With r²SCAN+rVV10, we obtain for AuInSe2 (space group No. 2) a CBM effective mass of 0.27 mₑ.

Calculations on GdIBr (space group No. 6) with r²SCAN+rVV10 yield a CBM effective mass of 1.20 mₑ.